formula	space group	system	functional	minimum Si–Al interatomic distance in charge state +2 [Å]	minimum Si–Al interatomic distance in charge state 0 [Å]	minimum Si–Al interatomic distance in charge state -2 [Å]
cubic Al3InAs4	P-43m	Si_i, chemically ordered alloy	DD-RSH-CAM	2.67	2.32	2.36